Task: estimate the DFT-PBEsol result for a (10-10) surface slab of Ti2Rh3Cu (about 7 Å thick ({211} on the underlying cubic axes), with Mn for the outermost Cu).
Answer: electronic density of states near the Fermi level (within about 0.2 eV) 0.833 states/eV per atom, spin polarization near EF -6.91 % and largest atomic spin magnetic moment 3.969 Bohr magnetons

Task: estimate the r2SCAN+D3(BJ) result for HfSnS2Te2 (#164).
Answer: a 3.801 Å and c lattice constant 12.66 Å

Task: estimate the DFT-PBEsol result for P substituting for F in Sr5Pb3F (Fmmm) (1 in 4) (remark: doubtful: a label or description may not fit the structure that was computed).
Answer: substitutional energy 5.01 eV

Q: What does DFT-r2SCAN give for KNa2(10-10) surface (#194) (12.7 Å film)?
A: The surface energy γ is 0.17 J/m^2.

Task: estimate the PET-OMat-S+D3(BJ) (machine-learned potential) result for neutral Li at an interstitial site in TiSn3S6Se2 (#166) (24-atom cell, from the pure elements).
Answer: ΔEf -2.57 eV

Task: estimate the DFT-HSE06 result for a neutral vacancy on the O sublattice in La2ZnO2 (#139) (25-atom cell, from the pure elements) (remark: doubtful: it includes the strain energy of another functional's geometry).
Answer: ΔEf 5.96 eV

Task: estimate the DD-RSH-CAM result for a neutral vacancy on the O sublattice (site 2 of 5) in Ba2VPO7 (#8) (33-atom cell).
Answer: calculated largest spacing between adjacent energy levels near the Fermi level 6.127 eV and calculated energy gap between occupied and unoccupied states 6.127 eV

Q: What does PBEsol+DMFT give for the (010) surface of Fe2Zr3Si4 (C2/m) (3.9 Å film)?
A: The calculated band-gap energy is 0.00 eV.